Computed values

Crystal; Space group; System; Functional; Remark; Result
hexagonal scandium (Sc); P63/mmc; cleavage fracture on (11-20) planes, cut between atomic planes 1.67 Å apart; r2SCAN; a lower, probably false magnetic state was set aside; "energy per unit area to pull the two half-crystals rigidly apart by 1.05 Å 0.980 J m⁻²; energy per unit area to pull the two half-crystals rigidly apart by 1.4 Å 1.385 J m⁻²; energy per unit area to pull the two half-crystals rigidly apart by 1.9 Å 1.875 J m⁻²; energy per unit area to pull the two half-crystals rigidly apart by 2.6 Å 2.336 J m⁻²; energy per unit area to pull the two half-crystals rigidly apart by 3.6 Å 2.644 J m⁻²; decohesion energy for complete rigid separation 2.789 J m⁻²"
SiC; P63mc; cleavage on the (01-12) plane, 4H polytype, a corrugated cut whose sides interlock by 0.10 Å, with C outermost on one side and Si on the other; r2SCAN; -; "energy per unit area to pull the two half-crystals rigidly apart by 0.15 Å 0.282 J m⁻²; energy per unit area to pull the two half-crystals rigidly apart by 0.3 Å 0.976 J m⁻²; energy per unit area to pull the two half-crystals rigidly apart by 0.45 Å 1.904 J m⁻²; energy per unit area to pull the two half-crystals rigidly apart by 0.6 Å 2.941 J m⁻²; energy per unit area to pull the two half-crystals rigidly apart by 0.65 Å 3.294 J m⁻²; energy per unit area to pull the two half-crystals rigidly apart by 0.8 Å 4.344 J m⁻²"
Cu; Fm-3m; cleavage through a sheet of Bi on Cu sites in the (111) plane, 9.04 Bi per nm² or 1 per 2 primitive cells of the plane, neutral cell, cut between atomic planes 2.06 Å apart; r2SCAN; the guests by themselves already part the crystal; "energy per unit area to pull the two half-crystals rigidly apart by 0.25 Å 0.063 J m⁻²; energy per unit area to pull the two half-crystals rigidly apart by 0.45 Å 0.173 J m⁻²; energy per unit area to pull the two half-crystals rigidly apart by 0.51 Å 0.209 J m⁻²; energy per unit area to pull the two half-crystals rigidly apart by 0.65 Å 0.295 J m⁻²; energy per unit area to pull the two half-crystals rigidly apart by 0.9 Å 0.440 J m⁻²; energy per unit area to pull the two half-crystals rigidly apart by 1.4 Å 0.657 J m⁻²"
GaN; P63mc; cleavage through a sheet of Sc on Ga sites in the (10-10) plane, wurtzite structure, 1.51 Sc per nm² or 1 per 4 primitive cells of the plane, neutral cell, cut between atomic planes 1.84 Å apart, with Ga and N outermost on both sides; r2SCAN; -; "energy per unit area to pull the two half-crystals rigidly apart by 0.25 Å 0.476 J m⁻²; energy per unit area to pull the two half-crystals rigidly apart by 0.45 Å 1.156 J m⁻²; energy per unit area to pull the two half-crystals rigidly apart by 0.65 Å 1.857 J m⁻²; energy per unit area to pull the two half-crystals rigidly apart by 0.9 Å 2.625 J m⁻²; energy per unit area to pull the two half-crystals rigidly apart by 1.4 Å 3.656 J m⁻²; energy per unit area to pull the two half-crystals rigidly apart by 2.2 Å 4.342 J m⁻²"
cubic STO (SrTiO3); Pm-3m; cleavage fracture on (111) planes, cubic perovskite structure, a cut that shares one atomic plane's atoms between the two sides, with O outermost on one side and Sr and O on the other; r2SCAN; "in r2SCAN the structure is unstable, or nearly so, even before it's strained; this cut was chosen for its relaxed work, and a flat one may break fewer bonds"; "energy per unit area to pull the two half-crystals rigidly apart by 0.15 Å 0.150 J m⁻²; energy per unit area to pull the two half-crystals rigidly apart by 0.3 Å 0.519 J m⁻²; energy per unit area to pull the two half-crystals rigidly apart by 0.45 Å 1.002 J m⁻²; energy per unit area to pull the two half-crystals rigidly apart by 0.6 Å 1.529 J m⁻²; energy per unit area to pull the two half-crystals rigidly apart by 0.8 Å 2.216 J m⁻²; energy per unit area to pull the two half-crystals rigidly apart by 1.05 Å 2.983 J m⁻²"
Ru; P63/mmc; cleavage through a sheet of Se on Ru sites in the (0001) plane, 3.95 Se per nm² or 1 per 4 primitive cells of the plane, neutral cell, cut between atomic planes 2.13 Å apart; r2SCAN; -; "energy per unit area to pull the two half-crystals rigidly apart by 0.25 Å 0.364 J m⁻²; energy per unit area to pull the two half-crystals rigidly apart by 0.45 Å 0.904 J m⁻²; energy per unit area to pull the two half-crystals rigidly apart by 0.5 Å 1.048 J m⁻²; energy per unit area to pull the two half-crystals rigidly apart by 0.65 Å 1.474 J m⁻²; energy per unit area to pull the two half-crystals rigidly apart by 0.9 Å 2.131 J m⁻²; energy per unit area to pull the two half-crystals rigidly apart by 1.4 Å 3.126 J m⁻²"
tetragonal molybdenum disilicide (MoSi2); I4/mmm; (001) cleavage through a layer of substitutional Cr on Mo sites, C11b structure, 2.44 Cr per nm² or 1 per 4 primitive cells of the plane, neutral cell, cut between atomic planes 1.33 Å apart, with Si outermost on both sides; r2SCAN; -; "energy per unit area to pull the two half-crystals rigidly apart by 0.25 Å 0.396 J m⁻²; energy per unit area to pull the two half-crystals rigidly apart by 0.45 Å 1.022 J m⁻²; energy per unit area to pull the two half-crystals rigidly apart by 0.58 Å 1.472 J m⁻²; energy per unit area to pull the two half-crystals rigidly apart by 0.65 Å 1.715 J m⁻²; energy per unit area to pull the two half-crystals rigidly apart by 0.9 Å 2.545 J m⁻²; energy per unit area to pull the two half-crystals rigidly apart by 1.4 Å 3.811 J m⁻²"
hexagonal cadmium selenide (CdSe); P63mc; cleavage fracture on (10-10) planes, wurtzite structure, cut between atomic planes 2.50 Å apart, with Cd and Se outermost on both sides; r2SCAN; -; "energy per unit area to pull the two half-crystals rigidly apart by 0.15 Å 0.041 J m⁻²; energy per unit area to pull the two half-crystals rigidly apart by 0.3 Å 0.135 J m⁻²; energy per unit area to pull the two half-crystals rigidly apart by 0.45 Å 0.253 J m⁻²; energy per unit area to pull the two half-crystals rigidly apart by 0.51 Å 0.302 J m⁻²; energy per unit area to pull the two half-crystals rigidly apart by 0.6 Å 0.376 J m⁻²; energy per unit area to pull the two half-crystals rigidly apart by 0.8 Å 0.532 J m⁻²"
InP; P63mc; cleavage on the (10-10) plane, wurtzite structure, cut between atomic planes 2.41 Å apart, with In and P outermost on both sides; r2SCAN; -; "energy per unit area to pull the two half-crystals rigidly apart by 1.4 Å 1.492 J m⁻²; energy per unit area to pull the two half-crystals rigidly apart by 1.9 Å 1.760 J m⁻²; energy per unit area to pull the two half-crystals rigidly apart by 2.6 Å 1.924 J m⁻²; energy per unit area to pull the two half-crystals rigidly apart by 3.6 Å 1.992 J m⁻²; decohesion energy for complete rigid separation 2.019 J m⁻²"
hexagonal zirconium diboride (ZrB2); P6/mmm; cleavage fracture on (11-20) planes, AlB2-type structure, cut between atomic planes 1.58 Å apart, with Zr and B outermost on both sides; r2SCAN; -; "energy per unit area to pull the two half-crystals rigidly apart by 1.4 Å 5.868 J m⁻²; energy per unit area to pull the two half-crystals rigidly apart by 1.9 Å 6.650 J m⁻²; energy per unit area to pull the two half-crystals rigidly apart by 2.6 Å 7.171 J m⁻²; energy per unit area to pull the two half-crystals rigidly apart by 3.6 Å 7.430 J m⁻²; decohesion energy for complete rigid separation 7.510 J m⁻²"
ZnTe; F-43m; cleavage on the (111) plane, cut between atomic planes 2.65 Å apart, with Zn outermost on one side and Te on the other; r2SCAN; -; "energy per unit area to pull the two half-crystals rigidly apart by 0.15 Å 0.046 J m⁻²; energy per unit area to pull the two half-crystals rigidly apart by 0.3 Å 0.153 J m⁻²; energy per unit area to pull the two half-crystals rigidly apart by 0.45 Å 0.291 J m⁻²; energy per unit area to pull the two half-crystals rigidly apart by 0.6 Å 0.441 J m⁻²; energy per unit area to pull the two half-crystals rigidly apart by 0.68 Å 0.523 J m⁻²; energy per unit area to pull the two half-crystals rigidly apart by 0.8 Å 0.644 J m⁻²"
TiO2; P42/mnm; cleavage on the (111) plane, rutile-type structure, a corrugated cut whose sides interlock by 0.24 Å, with O outermost on both sides; r2SCAN; "may depend on the slab's thickness; this cut was chosen for its relaxed work, and a flat one may break fewer bonds"; decohesion energy for complete rigid separation 6.247 J m⁻²
cubic iron (Fe); Im-3m; (100) cleavage through a layer of substitutional As on Fe sites, 3.22 As per nm² or 1 per 4 primitive cells of the plane, neutral cell, cut between atomic planes 1.39 Å apart; PBEsol; -; "energy per unit area to pull the two half-crystals rigidly apart by 2.2 Å 4.693 J m⁻²; decohesion energy for complete rigid separation 5.332 J m⁻²"
CrSi2; P6222; cleavage on the (0001) plane, C40 structure, cut between atomic planes 2.10 Å apart, with Cr and Si outermost on both sides; r2SCAN; -; "energy per unit area to pull the two half-crystals rigidly apart by 1.4 Å 3.361 J m⁻²; energy per unit area to pull the two half-crystals rigidly apart by 1.9 Å 3.528 J m⁻²; energy per unit area to pull the two half-crystals rigidly apart by 2.6 Å 3.664 J m⁻²; energy per unit area to pull the two half-crystals rigidly apart by 3.6 Å 3.755 J m⁻²; decohesion energy for complete rigid separation 3.792 J m⁻²"